Calculated properties

Q: What does r2SCAN+U+rVV10 shifted to the HSE06 gap give for Bi1 Cl6 K1 Mn1 (space group P-31c)?
A: The onset of direct absorption at 1 per μm is 4.78 eV, the theoretical onset above band gap is 0.04 eV, the onset of direct absorption at 10 per μm is 5.04 eV, the direct absorption at 589 nm is 0.00 per μm and the efficiency of an ideal solar cell 0.5 μm thick by direct absorption is 0.0 %.

Task: estimate the r2SCAN+rVV10 shifted to the HSE06 gap result for Cl3 F10 K3 Sn5 (space group Cmcm).
Answer: onset of direct absorption at 1 per μm 4.28 eV, theoretical onset above band gap 0.30 eV, onset of direct absorption at 10 per μm 4.36 eV, direct absorption at 589 nm 0.00 per μm and efficiency of an ideal solar cell 0.5 μm thick by direct absorption 0.0 %

Task: estimate the r2SCAN shifted to the HSE06 gap+SOC result for Bi1 F3 (space group Pnma).
Answer: onset of direct absorption at 1 per μm 5.14 eV, theoretical onset above band gap 0.07 eV, onset of direct absorption at 10 per μm 5.16 eV, direct absorption at 589 nm 0.00 per μm and efficiency of an ideal solar cell 0.5 μm thick by direct absorption 0.0 %

Q: What does r2SCAN shifted to the HSE06 gap give for Ac1 Ba1 O6 Pu1 (space group P-31c)?
A: The onset of direct absorption at 1 per μm is 3.26 eV, the theoretical onset above band gap is 0.08 eV, the onset of direct absorption at 10 per μm is 3.61 eV, the direct absorption at 589 nm is 0.00 per μm and the efficiency of an ideal solar cell 0.5 μm thick by direct absorption is 2.5 %.

Task: estimate the r2SCAN+rVV10 shifted to the HSE06 gap result for C27H20Br2O3 (space group P1).
Answer: onset of direct absorption at 1 per μm 3.78 eV, theoretical onset above band gap 0.12 eV, onset of direct absorption at 10 per μm 4.29 eV, direct absorption at 589 nm 0.00 per μm and efficiency of an ideal solar cell 0.5 μm thick by direct absorption 0.3 %

Task: estimate the r2SCAN+rVV10 shifted to the HSE06 gap result for Br6 Mg1 Na1 Np1 (space group P-31c).
Answer: onset of direct absorption at 1 per μm 4.74 eV, theoretical onset above band gap 0.98 eV, onset of direct absorption at 10 per μm 4.84 eV, direct absorption at 589 nm 0.00 per μm and efficiency of an ideal solar cell 0.5 μm thick by direct absorption 0.1 %

Q: What does r2SCAN shifted to the HSE06 gap+SOC give for Ba1 F6 Pb2 (space group C2/m)?
A: The onset of direct absorption at 1 per μm is 4.92 eV, the theoretical onset above band gap is 0.11 eV, the onset of direct absorption at 10 per μm is 5.18 eV, the direct absorption at 589 nm is 0.00 per μm and the efficiency of an ideal solar cell 0.5 μm thick by direct absorption is 0.0 %.

Q: What does r2SCAN shifted to the HSE06 gap give for Bi1 Mg2 O6 Sc1 (space group R3)?
A: The onset of direct absorption at 1 per μm is 3.64 eV, the theoretical onset above band gap is 0.08 eV, the onset of direct absorption at 10 per μm is 3.96 eV, the direct absorption at 589 nm is 0.00 per μm and the efficiency of an ideal solar cell 0.5 μm thick by direct absorption is 0.7 %.

Task: estimate the r2SCAN+rVV10 shifted to the HSE06 gap result for C20H14CdN16S2 (space group P-1).
Answer: onset of direct absorption at 1 per μm 3.83 eV, theoretical onset above band gap 0.15 eV, onset of direct absorption at 10 per μm 4.50 eV, direct absorption at 589 nm 0.00 per μm and efficiency of an ideal solar cell 0.5 μm thick by direct absorption 0.3 %

Task: estimate the r2SCAN shifted to the HSE06 gap result for Al2O3 (space group C2/m).
Answer: onset of direct absorption at 1 per μm 6.70 eV, theoretical onset above band gap 0.12 eV, onset of direct absorption at 10 per μm 7.85 eV, direct absorption at 589 nm 0.00 per μm and efficiency of an ideal solar cell 0.5 μm thick by direct absorption 0.0 %

Q: What does r2SCAN shifted to the HSE06 gap give for Ca1 Ga2 O4 (space group Pbcm)?
A: The onset of direct absorption at 1 per μm is 4.33 eV, the theoretical onset above band gap is 0.06 eV, the onset of direct absorption at 10 per μm is 5.19 eV, the direct absorption at 589 nm is 0.00 per μm and the efficiency of an ideal solar cell 0.5 μm thick by direct absorption is 0.0 %.

Q: What does r2SCAN shifted to the HSE06 gap give for Bi1 O8 Rb1 Se2 (space group R-3)?
A: The onset of direct absorption at 1 per μm is 4.90 eV, the theoretical onset above band gap is 0.10 eV, the onset of direct absorption at 10 per μm is 5.28 eV, the direct absorption at 589 nm is 0.00 per μm and the efficiency of an ideal solar cell 0.5 μm thick by direct absorption is 0.0 %.

Q: What does r2SCAN shifted to the HSE06 gap give for Ba1 Bi1 La1 O6 Sr1 (space group Pc)?
A: The onset of direct absorption at 1 per μm is 4.02 eV, the theoretical onset above band gap is 0.29 eV, the onset of direct absorption at 10 per μm is 4.19 eV, the direct absorption at 589 nm is 0.00 per μm and the efficiency of an ideal solar cell 0.5 μm thick by direct absorption is 0.0 %.

Q: What does r2SCAN+rVV10 shifted to the HSE06 gap give for C5H5AgO4 (space group C2/c)?
A: The onset of direct absorption at 1 per μm is 4.92 eV, the theoretical onset above band gap is 0.53 eV, the onset of direct absorption at 10 per μm is 5.00 eV, the direct absorption at 589 nm is 0.00 per μm and the efficiency of an ideal solar cell 0.5 μm thick by direct absorption is 0.0 %.

Task: estimate the r2SCAN shifted to the HSE06 gap result for Ba1 Ga2 Ge1 O6 (space group C2/c).
Answer: onset of direct absorption at 1 per μm 4.52 eV, theoretical onset above band gap 0.20 eV, onset of direct absorption at 10 per μm 5.54 eV, direct absorption at 589 nm 0.00 per μm and efficiency of an ideal solar cell 0.5 μm thick by direct absorption 0.0 %

Task: estimate the r2SCAN+U+rVV10 shifted to the HSE06 gap result for MnC6O6N2H6S2F6 (space group P-1).
Answer: onset of direct absorption at 1 per μm 6.52 eV, theoretical onset above band gap 0.75 eV, onset of direct absorption at 10 per μm 6.67 eV, direct absorption at 589 nm 0.00 per μm and efficiency of an ideal solar cell 0.5 μm thick by direct absorption 0.0 %